First-principles data

Crystal; System; Method; Remark; Result
α-cristobalite SiO2(101) with 4.9 Q³ silanols/nm²; "N atom (in C12H31GaN3; bonded to 2 C and Ga; accepting an H bond from O) of reacted Ga(NEt2)3 (turned into C12H31GaN3 (with H from the slab, on O)), adsorbed at a surface density of 0.61 × 10¹⁴ per cm²"; r2SCAN ΔSCF on r2SCAN+rVV10 geometries; "not checked against measurements; other products may be lower"; "core-level N 1s binding-energy shift (relative to N bonded to 2 C and Ga in gaseous Ga(NEt2)3) 0.54 eV; initial-state part of the N 1s shift (relative to N bonded to 2 C and Ga in gaseous Ga(NEt2)3) 1.15 eV; final-state (screening) part of the N 1s shift (relative to N bonded to 2 C and Ga in gaseous Ga(NEt2)3) -0.61 eV"
Si3N4 on Si(001); "N atom (bonded to 3 Si at 1.66 to 1.83 Å; 3.4 Å from the defect's centre; 2.5 Å into the amorphous Si3N4 from the interface) at an N vacancy (charge +1; 3.2 Å into the amorphous Si3N4 from the interface) in a stack"; HSE06 ΔSCF; "atoms' shifts narrowly missed their lab check; one small model of the interface"; N 1s core-level shift (CLS) referenced to the same atom in the defect-free cell 1.02 eV
Si3N4 on polar Al0.25Ga0.75N surfaces; "N atom (bonded to 2 Si at 1.60 to 1.64 Å with an angle of 131°; 1.8 Å from the defect's centre; 3.7 Å into the amorphous Si3N4 from the interface at the N face (000-1) of Al0.25Ga0.75N) at an N vacancy (charge -1; 2.3 Å into the amorphous Si3N4 from the interface at the N face (000-1) of Al0.25Ga0.75N) in a stack"; HSE06 ΔSCF; "atoms' shifts narrowly missed their lab check; one small model of the interface; includes a wider rearrangement of the stack; a bond of the stack has broken; a lower structure may be missing"; N 1s core-level shift (CLS) referenced to the same atom in the defect-free cell -1.42 eV
bare (10-10) face of GaN; N atom (bonded to N, and to N of the surface) of intact adsorbed N2O, adsorbed at a surface density of 1.01 × 10¹⁴ per cm²; PBEsol ΔSCF on r2SCAN+rVV10 geometries; not checked against measurements; BE(N 1s) − BE(N 1s, N bonded to N in N2O gas) -3.70 eV